Simulation summary

compound, case, theory, remark, result
"free-standing Hf0.5Zr0.5O2 slab (parent phase: polar orthorhombic Pca21, orientation: (011), cation layers: 3)", "polarization axis c, Hf/Zr/Hf/Zr plane sequence, bare slab, positive and negative faces refer to the as-cut polarization", r2SCAN+rVV10, "not checked against measurements; the film left that phase as it relaxed, and what it became depends on the search", effective coordination number (ECoN) of cation layer 1 from the positive polar face 4.7; effective coordination number (ECoN) of cation layer 2 from the positive polar face 5.3; effective coordination number (ECoN) of cation layer 3 from the positive polar face 4.9
free-standing (111) slab of monoclinic (P21/c) ZrO2 with 5 cation layers, "O → NH substitution, 4 per 49 Å² on each side", r2SCAN+rVV10, not checked against measurements, ECoN in cation layer 1 from the surface (mean of both sides) 5.6; ECoN in cation layer 2 from the surface (mean of both sides) 6.7; ECoN in cation layer 3 from the surface (mean of both sides) 6.7
"free-standing HfO2 slab (parent phase: tetragonal P42/nmc, orientation: (110), cation layers: 4)", "indices referred to a 3.6 × 3.6 × 5.2 Å cell, in-plane lattice parameters optimized, as-cut areas used, clean surfaces, symmetry-constrained", r2SCAN+rVV10, not checked against measurements; keeps its phase only while its symmetry is held, ECoN in cation layer 1 from the surface (mean of both sides) 5.1; ECoN in cation layer 2 from the surface (mean of both sides) 6.6